Relaxed structures from a DFT study of these cases:
- Al on Si's site with added H near the interface of nitrided SiO2 on the polar faces of 4H-SiC
- Al on Si's site near the interface of nitrided SiO2 on the polar faces of 4H-SiC

They can include metastable forms and reference structures, such as a clean host or a free molecule. Learned potentials proposed many of the starting structures, and made any amorphous part.

A periodic cell (AlC83H4N13O62Si121, charge +2), relaxed in HSE06:
284
Lattice="11.0972 0 0 -0.4268 11.089 0 -0.4669 -0.38 26.8402" pbc="T T T"
C 7.975 0.72 0.571
C 2.016 2.081 0.744
C 3.272 7.307 0.703
C 0.192 7.966 0.682
C 10.115 2.96 0.826
C 6.319 6.538 0.768
C 1.199 5.079 0.894
N 8.357 8.811 0.917
N 5.388 9.591 0.905
N 10.531 10.995 0.931
N 4.991 1.4 0.963
N 7.076 3.63 0.999
N 4.176 4.304 1.011
N 9.231 5.847 1.032
N 2.436 10.274 0.978
Si 9.716 1.157 1.331
Si 5.008 7.876 1.302
Si 1.976 8.572 1.341
Si 10.032 9.311 1.306
Si 7.087 10.032 1.278
Si 1.563 0.348 1.387
Si 6.666 1.925 1.372
Si 3.743 2.61 1.391
Si 0.75 3.353 1.447
Si 8.756 4.159 1.442
Si 2.93 5.538 1.448
Si 8.029 7.1 1.417
Si 4.123 10.783 1.393
Si 5.824 4.8 1.458
Si -0.177 6.276 1.473
C 9.668 1.161 3.24
C 4.975 7.798 3.222
C 1.976 8.524 3.248
C 10.112 9.268 3.228
C 7.113 10.056 3.211
C 1.563 0.406 3.282
C 6.693 1.883 3.27
C 3.695 2.615 3.294
C 0.727 3.362 3.323
C 8.807 4.114 3.313
C 5.836 4.852 3.329
C 2.865 5.589 3.322
C -0.137 6.324 3.328
C 7.96 7.084 3.296
C 4.124 10.761 3.284
Si 6.26 0.167 3.896
Si 3.27 0.896 3.921
Si 0.283 1.628 3.9
Si 8.39 2.38 3.9
Si 5.407 3.114 3.921
Si 2.44 3.855 3.93
Si 10.518 4.602 3.905
Si 7.535 5.357 3.928
Si 4.566 6.09 3.92
Si 1.574 6.816 3.915
Si 9.669 7.571 3.907
Si 6.681 8.326 3.869
Si 3.693 9.032 3.877
Si 0.707 9.767 3.89
Si 8.822 10.513 3.856
C 6.262 0.167 5.803
C 3.273 0.901 5.827
C 0.283 1.645 5.81
C 8.396 2.382 5.801
C 5.406 3.119 5.821
C 2.419 3.861 5.831
C 10.5 4.633 5.784
C 7.532 5.357 5.815
C 4.562 6.09 5.814
C 1.569 6.823 5.813
C 9.665 7.579 5.799
C 6.679 8.313 5.782
C 3.696 9.032 5.792
C 0.713 9.776 5.799
C 8.821 10.513 5.77
Si 0.664 3.406 6.316
Si 1.573 0.408 6.445
Si 9.672 1.138 6.396
Si 6.692 1.888 6.424
Si 8.803 4.121 6.394
Si 5.833 4.85 6.429
Si 2.859 5.596 6.419
Si -0.152 6.358 6.396
Si 7.96 7.083 6.414
Si 4.981 7.814 6.418
Si 1.994 8.546 6.425
Si 10.102 9.295 6.414
Si 7.114 10.027 6.407
Si 4.13 10.755 6.425
Si 3.705 2.616 6.458
H 1.695 3.18 8.013
C 1.563 0.33 8.335
C 9.696 1.126 8.292
C 6.719 1.888 8.323
C 0.668 3.499 8.264
C 8.831 4.123 8.279
C 5.849 4.851 8.328
C 2.875 5.586 8.314
C -0.164 6.383 8.285
C 7.968 7.074 8.317
C 4.991 7.805 8.316
C 2.004 8.523 8.332
C 10.097 9.29 8.318
C 7.123 10.021 8.309
C 4.138 10.751 8.333
C 3.755 2.632 8.357
Si 10.059 2.853 8.847
Si -0.116 -0.1 8.947
Si 7.987 0.648 8.932
Si 5.017 1.39 8.948
Si 7.134 3.621 8.94
Si 1.138 5.229 8.876
Si 9.253 5.846 8.924
Si 6.266 6.574 8.939
Si 3.296 7.307 8.948
Si 0.28 8.075 8.947
Si 8.402 8.797 8.934
Si 5.421 9.519 8.949
Si 4.154 4.34 8.96
Si 2.431 10.235 8.96
Al 2.095 1.974 9.186
C 10.043 2.879 10.717
C 8.008 0.65 10.831
C 1.147 5.194 10.757
C 9.268 5.837 10.839
C 6.275 6.562 10.838
C 8.422 8.804 10.832
C -0.088 -0.072 10.864
C 5.032 1.368 10.855
C 7.149 3.623 10.854
C 4.152 4.334 10.872
C 3.293 7.286 10.854
C 0.284 8.056 10.868
C 5.432 9.496 10.857
C 2.454 10.229 10.884
Si 0.583 3.517 11.085
C 2.026 2.114 11.199
Si 9.714 1.153 11.428
Si 7.979 7.083 11.419
Si 6.741 1.888 11.457
Si 3.829 2.61 11.545
Si 8.854 4.126 11.467
Si 5.868 4.844 11.477
Si 2.871 5.569 11.466
Si -0.15 6.343 11.498
Si 4.996 7.766 11.493
Si 2.003 8.497 11.486
Si 10.118 9.305 11.474
Si 7.134 10.018 11.457
Si 4.173 10.729 11.483
Si 1.613 0.3 11.601
C 1.322 2.784 12.458
C 9.772 1.201 13.308
C 6.762 1.896 13.328
C 7.993 7.083 13.278
C 7.146 10.025 13.344
C 3.827 2.591 13.439
C 8.946 4.106 13.43
C 5.912 4.831 13.383
C 2.838 5.491 13.368
C 4.98 7.715 13.418
C 1.997 8.464 13.371
C 10.133 9.335 13.38
C 4.187 10.705 13.376
C -0.128 6.295 13.451
C 1.649 0.327 13.578
Si 0.434 1.77 13.732
Si 2.333 3.7 13.714
Si 7.621 5.372 13.893
Si 9.648 7.638 13.933
Si 3.712 8.976 13.938
Si 8.838 10.577 13.944
Si 6.309 0.172 13.964
Si 8.469 2.374 13.952
Si 5.518 3.123 14.043
Si 1.602 6.724 14.037
Si 6.703 8.285 13.969
Si 3.403 0.863 14.058
Si 4.562 5.949 14.053
Si 0.74 9.684 14.104
Si 10.542 4.678 14.318
C 0.751 3.359 14.8
H 6.709 8.275 15.448
O 7.839 5.5 15.513
O 8.478 2.2 15.586
N 9.412 7.812 15.637
O 3.491 8.921 15.558
O 8.62 10.761 15.576
N 6.37 0.422 15.698
O 3.706 0.964 15.672
O 4.526 5.623 15.679
N 5.466 3.1 15.789
N 1.678 6.721 15.807
N 0.728 9.319 15.827
H 0.785 3.281 15.888
Si 7.987 0.763 16.214
O 10.377 5.355 16.156
Si 5.129 1.465 16.329
Si 8.924 6.342 16.346
Si 2.146 8.371 16.268
Si 10.454 8.708 16.698
Si 5.021 4.475 16.753
Si 0.633 6.141 17.05
O -0.126 7.447 17.603
O 6.112 5.186 17.716
O 7.974 0.857 17.786
O 3.923 3.883 17.827
O 8.35 6.557 17.791
O 2.515 8.305 17.797
O 4.978 1.51 17.935
O 9.832 9.588 17.879
O 1.034 5.499 18.494
Si 6.928 6.297 18.548
O 6.11 7.687 18.652
O 0.307 0.577 18.83
Si 4.016 2.544 18.769
O 2.554 1.884 18.924
Si 7.64 0.341 19.279
Si 2.47 8.754 19.335
O 6.028 10.317 19.28
Si 10.037 10.41 19.259
O 2.084 10.318 19.371
Si 1.754 0.655 19.566
Si 5.573 8.806 19.706
O 8.579 10.759 19.771
O 3.976 8.649 19.883
O 7.426 5.76 19.967
Si 0.645 6.259 19.976
O 1.405 7.712 19.989
O 10.118 6.123 20.097
O 7.426 1.672 20.152
O 4.6 2.781 20.238
O -0.357 9.77 20.6
Si 8.794 5.446 20.779
O 8.92 3.825 20.86
O 6.215 8.457 21.129
O 1.458 0.812 21.158
Si 7.909 2.655 21.358
O 1.177 5.599 21.361
Si 5.115 2.588 21.76
O 6.54 3.347 21.89
Si 0.225 10.659 21.858
O 5.419 1.048 22.172
O 8.575 6.065 22.238
O 7.63 10.386 22.176
O 8.63 1.803 22.525
Si 6.614 9.185 22.501
O 10.537 0.061 22.774
O 3.986 3.103 22.77
O 1.265 9.903 22.834
Si 8.978 0.304 23.027
Si 1.283 5.751 22.977
O 5.332 9.796 23.258
O 2.319 6.9 23.439
O 7.333 8.114 23.419
O 1.835 4.349 23.521
Si 7.729 6.569 23.502
Si 5.286 0.215 23.555
O 6.4 5.669 23.7
O -0.099 6.094 23.733
O 3.733 0.189 23.916
Si 3.18 3.652 24.045
Si 2.034 10.346 24.198
O 8.629 0.001 24.594
O 4.564 7.299 24.661
O 6.15 0.852 24.788
O 4.186 4.671 24.791
Si 5.279 5.855 24.838
O 8.643 6.532 24.812
Si 2.97 7.5 24.786
O 2.537 9.028 24.956
O 2.637 2.538 25.084
Si 10.131 6.05 25.099
O 1.511 0.135 25.159
O -0.058 2.163 25.241
O 8.274 2.362 25.371
Si 7.605 0.863 25.525
O 9.982 4.476 25.496
Si 1.419 1.659 25.701
Si 9.731 2.918 25.842
O 2.541 6.697 26.143
O -0.298 7.15 26.132
O 6.085 5.891 26.232
H 0.777 4.699 26.645
